Calculated properties

compound, space group, system, functional, remark, K_0 [GPa], lab value
Hf₂MoCd, P4/mmm, -, DFT (r2SCAN), -, 124, -
TaW₃Pt₂, Cmmm, -, DFT (r2SCAN), -, 298, -
PtCuAl, Imma, -, MACE-MPA-0 (machine-learned potential), -, 170, -
Pt₂In₃, P3̄m1, -, DFT (r2SCAN), -, 128, -
CoNiHf₃Si₄, Cm, -, PET-OMat-S (machine-learned potential), -, 164, -
In₂GaSe₂S, P3m1, -, rev-vdW-DF2, -, 28, -
CaAlCuS₃, Cmcm, -, MACE-MPA-0 (machine-learned potential), -, 63, -
ilmenite MgSnO₃, -, -, PET-MAD-S 1.6 (machine-learned potential), -, 159, -
Cr₂RuPt, Pmmm, -, SevenNet-0 (machine-learned potential), -, 249, -
Cu3Au-type ZrIr₃, -, under 2 GPa pressure, DFT (LDA), -, 323, -
AuCuS, Cmcm, -, optPBE-vdW, -, 56, -
Al, Fm-3m, -, DFT-PBEsol, -, 83, bulk modulus = 75.2 GPa
Hf₄Si₂CN, P3̄m1, -, DFT-PBEsol, -, 182, -
MgSiS₃, C2/c, -, SevenNet-l3i5 (machine-learned potential), -, 48, -
Ba₂Pt₂Pd₂As₃, I4̄m2, -, PET-MAD-S 1.6 (machine-learned potential), -, 91, -
Na₂AuGaF₆, C2/m, in the unit cell of Ag₂AuGaF₆, PET-MAD-S 1.6 (machine-learned potential), -, 29, -
Cd₂Hg₄Se₃Te₃, P3m1, -, PET-OMat-S (machine-learned potential), -, 37, -
NbB₂, P6₃/mmc, -, PET-OMAD-S (machine-learned potential), -, 246, -
Al6NAs5, R3, -, MACE-MPA-0 (machine-learned potential), -, 77, -
Hf₃AlAs, Cmcm, -, DFT-PBEsol, -, 117, -
Fe₆CoRh, P4̄m2, -, MACE-MPA-0 (machine-learned potential), -, 169, -
BaSrPb, P4/nmm, on the lattice of BaCaPb, DFT (r2SCAN), -, 32, -
TiCu₂Al, Fm3̄m, -, hybrid DFT (HSE06), -, 141, -
CaY2O4, Fd-3m, -, CAM-B3LYP, -, 121, -
KInI₃, R3̄, -, DFT (LDA), -, 18, -
CoPd5C2, C2, -, MACE-MPA-0 (machine-learned potential), -, 140, -
MoCo, Pnma, -, DFT (r2SCAN), -, 273, -
Sc₅TiZn₆, Immm, -, DFT (r2SCAN), -, 85, -
ZrMoN₂, R3̄m, -, MACE-MPA-0 (machine-learned potential), -, 225, -
NiPt₅Cu₄, P4/mmm, -, DFT-PBEsol, -, 231, -
VPdGa, P6₃/mmc, -, PET-OMat-S (machine-learned potential), not the ground state, 137, -
BaPbCl, R-3m, -, rev-vdW-DF2, -, 32, -